First-principles data

transition-state theory on r²SCAN+rVV10 gives the reaction O-Ru(EtCp)* + H2O → O-Ru(OH)* + EtCpH (co-reactant's ligand exchange; following O-H* + Ru(EtCp)(dmpd) → O-Ru(EtCp)* + Hdmpd; the grafted Ru is bonded to one O and one OH of the surface; dmpd = 2,4-dimethylpentadienyl) on α-cristobalite SiO2(101) with 4.9 single silanols per nm² (1.63 nm² cell) (remark: this method missed its lab check on barriers; a lower path may exist; a spin crossing wasn't calculated; the products lie above the transition state) a decadic logarithm of the rate per available site in 1/s, from the gas phase over the barrier, at 1 Torr and 200 °C of 0.9, a decadic logarithm of the rate per available site in 1/s, from the gas phase over the barrier, at 1 Torr and 300 °C of 0.9, a decadic logarithm of the rate per available site in 1/s, from the gas phase over the barrier, at 1 Torr and 400 °C of 0.9, a log10(k/s⁻¹) from the adsorbed state at 100 °C of 0.3, a log10(k/s⁻¹) from the adsorbed state at 200 °C of 2.7 and a log10(k/s⁻¹) from the adsorbed state at 300 °C of 4.3.
PBE0-D3(BJ) gives the gas-phase reaction cyclo[C(CH3)CH2CH2CH2CH2CH] → cyclo[C(CH3)CCHCH2CH2CH2] + H2 (remark: not checked against measurements) a ΔHr(T = 298 K) of 304.5 kJ mol⁻¹ and a ΔrS at 298 K, 1 bar of 132 J/(mol K).
r²SCAN+rVV10 predicts that the reaction HfCl4 → HfCl3* + Cl* at a full inhibitor layer of bis(dimethylamino)dimethylsilane (bound by SiMe2(NMe2)2 → SiC4H12N* + C2H6N*; 1.1 per nm²) on bare TiN(100) (1.78 nm² cell) has a Bader charge on the reacting Hf atom in the transition state of 2.28 e and a Bader charge on the reacting Cl atom in the transition state of -0.74 e.
r²SCAN+rVV10 gives Zr(NMe2)4 adsorbed on a free monolayer of MoS2, with one top S in 16 missing (undissociated, 0.72 molecules/nm²) (remark: not checked against measurements; the gap nearly closes, so it's sensitive to the cell and method; a bond of the surface opens) an energy of adsorption, negative when adsorption is favorable of -0.91 eV.
r²SCAN+rVV10 gives the SiH3Cl/RuAl(110) adsorption system with a bare substrate (undissociated, 1.00 molecules/nm²) (remark: at best metastable, as a reacted form is lower in r2SCAN+rVV10) a sum of the net atomic Bader charges over the adsorbate of -0.01 e and an adsorption-induced work function change of -0.64 eV.
harmonic transition-state theory on optB88-vdW//rev-vdW-DF2 predicts that the elementary step SiHF* + * → SiH* + F* on NiSi2(111) with Si termination (remark: the same calculation in rev-vdW-DF2 missed its lab check on barriers) has a log₁₀ of the forward rate constant kf (s⁻¹) at 200 °C of 5.3, a log₁₀ of the forward rate constant kf (s⁻¹) at 300 °C of 6.6, a log₁₀ of the forward rate constant kf (s⁻¹) at 400 °C of 7.5 and a log10 of the reverse rate coefficient in s⁻¹ per surface site at 300 °C, for unit coverages of the reacting species of 4.2.
ωB97M-V/SMD//B3LYP-D4 gives the aqueous oxidation of the Si-Sn bond of Si(OH)3-SnH3 (a cluster model of SiGeSn) by peracetic acid (3 further explicit waters, etchant at 1 mol/L, multistep oxidation) (remark: this method missed its lab check) a ΔG(separated reactants → reactant complex) at 25 °C of 12.8 kJ mol⁻¹, a free energy of the Si–O bond-forming transition state TS1 relative to the isolated reactants at 25 °C of 62.8 kJ mol⁻¹, a Gibbs free energy of the first intermediate (adduct) relative to the separated reactants at 25 °C of 53.4 kJ mol⁻¹, a ΔG‡ of the second TS (Si–Sn scission with H transfer, 25 °C) measured from the separated reactants of 55.3 kJ mol⁻¹, a G(INT2) − G(separated reactants) at 25 °C (bond broken, new group on the center) of 34.0 kJ mol⁻¹ and a Gibbs energy of the third transition state relative to the separated reactants (Sn-O forms and O-O breaks, 25 °C) of 54.1 kJ/mol.
HSE06 gives a tin dopant on a lanthanum site (SnLa) in hexagonal La2O3 (P-3m1, No. 164) (most stable geometry for each charge state) (remark: not checked against measurements) a transition level ε(1+/1−) measured from the VBM of 2.98 eV, a pressure coefficient of ε(+1/-1) − EV of 12 meV/GPa and a pressure coefficient of the (+1/-1) transition level relative to the conduction band, as depth below the CBM of -6 meV/GPa.
B2GP-PLYP-D3(BJ)//ωB97X-D3(BJ) predicts that the loss of O⁻ from MoO2H2 on gas-phase electron attachment to leave neutral Mo(O)H2 (remark: not checked against measurements) has a thermochemical threshold at 0 K of 5.44 eV.
HSE06-D3(BJ)//r²SCAN+rVV10 gives the reaction C (second layer) + Si (top layer) → C (top layer) + Si (second layer) (direct exchange between the top two layers; the two bonded atoms swap places directly, with no adatom or vacancy to help) on chlorine-covered silicon (001)-2×1 surface with its in-plane lattice parameter changed by −3.0% (lateral cell area of 2.22 nm²) (remark: not checked against measurements) a barrier height of 3.85 eV and a ΔE‡_rev (referenced to an intermediate) of 2.42 eV.
HSE06-D3(BJ)//r²SCAN+rVV10 with a ωB97M-V cluster correction predicts that the reaction Si-H* + SnCl4 → Si-Cl* + SnHCl3 on Si(110), with one H on each top Si atom (1.25 nm² cell) (remark: r2SCAN+rVV10 missed its lab check on barriers) has an energy of the transition state with respect to the separated reactants of 1.08 eV.
ωB97M-V/SMD//B3LYP-D4 gives H2SO4-mediated Si–N bond cleavage in the Si(NHSiH3)3-NH2 cluster model of SiN_x in water (extra explicit H2O: 3, etchant: 1 mol/L, preassociated, mechanism: associative) (remark: this method missed its lab check; ωB97M-V's Si-N barriers are far below those from measured etch rates) a gas-phase electronic contribution to the activation free energy at 25 °C of 113.8 kJ mol⁻¹, an implicit solvation term in ΔG‡ (25 °C) of -101.2 kJ mol⁻¹, a contribution of the zero-point energy change to the free energy of activation at 25 °C of 5.9 kJ mol⁻¹, a thermal enthalpy contribution to ΔG‡ at 25 °C of -9.0 kJ mol⁻¹ and an entropy term (-TΔS) of the free energy barrier at 25 °C of 21.7 kJ mol⁻¹.
CCSD(T)//ωB97X-D3(BJ) gives bond breaking in a free OsF molecule to give neutral Os and F atoms (remark: not checked against measurements; includes a large, rough spin-orbit shift) a bond dissociation energy (BDE) at 0 K of 4.24 eV.
optB88-vdW//rev-vdW-DF2 gives HF* → F* + H* on F-precovered Ir(211) (14.6 F atoms/nm²) (lateral cell area: 1.09 nm²) (remark: the same calculation in rev-vdW-DF2 missed its lab check on clean surfaces' barriers; the layer has a lower arrangement that the search missed; the layer rearranges into a higher form than its reference, and a lower one may exist; only an estimate, as no saddle converged) an apparent activation barrier, referenced to the gas-phase reactant of 1.34 eV and a transition-state destabilisation relative to the clean surface, both energies referenced to the gas (positive = less stable) of 1.29 eV.
PBEsol + non-self-consistent spin-orbit coupling on rescaled r²SCAN geometries predicts that an unsupported 0.56-nm-thick nanosheet with (100) faces, made of PtSi (Pnma, No. 62) (8 atomic planes, both surfaces ending in Si 0.96 Å above the adjacent Pt plane as cut) has an electronic density of states at the Fermi energy, N(EF) of 0.591 states/(eV atom).
r2SCAN gives the (211) surface of NaCl (Fm-3m) (16.0 Å slab, with a stepped cut in a cell of 7.92 × 9.69 Å, for the Na atom 1.90 Å below the outermost atom) a QTAIM atomic charge of 0.88 e and a minimum Na-Cl distance of 2.648 Å.
LC-ωPBE-D3(BJ)/SMD//B3LYP-D4 gives aqueous-phase scission of the silicon–germanium bond in Si(GeH3)2F-GeH3 (a molecular model for SiGe) by the HF2⁻ ion (with 3 extra explicit water molecules and 1 M etchant, via an associative route) (remark: this method missed its lab check) a ΔG(separated reactants → reactant complex) at 25 °C of 26.4 kJ mol⁻¹, a Gibbs free energy of the first intermediate (adduct) relative to the separated reactants at 25 °C of 25.4 kJ mol⁻¹, a G(INT2) − G(separated reactants) at 25 °C (bond broken, new group on the center) of 78.6 kJ mol⁻¹ and a Gibbs free energy of the product complex relative to the separated reactants at 25 °C of -67.1 kJ mol⁻¹.
DD-PBE0 predicts that F on O's site in amorphous Ga-Zn oxide (Ga:Zn = 1:5) (at an O site originally bonded to Ga at 1.82 Å, Zn at 1.94 Å, Zn at 2.07 Å, Zn at 2.11 Å, Fermi level at the conduction band minimum, against ½F2 and ½O2) (remark: a learned potential made the glass; not checked against measurements; one site in one model) has a formation energy of the defect in the +1 charge state of -0.13 eV.
PBEsol ΔSCF on r²SCAN+rVV10 geometries gives an F atom (in F4Mo; bonded to Mo, and to Mo of the surface; one of 3 alike) of reacted MoF6 (split into F4Mo (on Mo) and 2 × F (on Mo)) on pristine molybdenum (110) substrate (surface concentration Γ = 0.89 nm⁻²) (remark: not checked against measurements; other products may be lower) a F 1s binding energy shift relative to F bonded to Mo in gas-phase MoF6 (work function of the adsorbate-free surface added) of -3.82 eV.
HSE06 ΔSCF on r²SCAN+rVV10 geometries predicts that a surface Ti atom (bonded to 6 O; 2.3 Å below the surface's top heavy atom) of chlorinated rutile TiO2(110), with 2.6 terminal Cl and 2.6 bridging Cl per nm² (remark: its lab check passed, but had no case like this; its calibration, in a metal, may not carry over; less sure for a transition metal in a compound) has a binding energy Eb of the titanium 2p3/2 level with respect to the vacuum level on a scale anchored to one measured peak of 464.14 eV.
r²SCAN on r²SCAN+rVV10 geometries gives a (0001) slab in vacuum with 10 cation layers cleaved from bulk wurtzite AlN (space group P6_3mc) (before adsorption) (remark: not checked against measurements; unsure, as the film's gap is nearly or fully closed in r2SCAN+rVV10; includes the effect of the field from its faces' net charge) a slab energy in excess of the bulk crystal divided by the total area of both surfaces of 3.977 J/m² and a total energy with respect to the bulk wurtzite structure (space group P63mc) of 413.7 meV per cation.
r²SCAN-D4/SMD//B3LYP-D4 with 12 explicit outer waters predicts that the loss of H⁺ from [Pd(OH)2(H2O)4]²⁺ to form [Pd(OH)3(H2O)3]⁺ in aqueous solution (remark: the same calculation in ωB97M-V/SMD missed its lab check; the method's mean absolute error on like measurements is 2.6 log units; a structure keeps a stray imaginary mode) has an acid dissociation constant (pKa) at 25 °C of -1.7.
r²SCAN-D4//ωB97X-D3(BJ) gives the gas-phase ion-pair formation e⁻ + CuCp(py) → Cu(py)⁺ + Cp⁻ + e⁻ (py: pyridine) (remark: not checked against measurements) a thermochemical threshold at 0 K of 7.33 eV.
r²SCAN+rVV10 gives the reaction B-O + H2 → B-H + H-O of one molecule with one B-O bond in borophosphosilicate glass with three B and two P to 14 Si (modelled as Si28B6P4O75) (at one 1.35 Å bond picked for a low transition state, with the attacked B bonded to 3 O, and the leaving O to 1 B and 1 Si at an angle of 134° to the bond) (remark: the glass is a bond-switching model; the attacked bond doesn't fully break) a computed Γ-point electronic gap of the cell in the reaction's final state of 5.43 eV.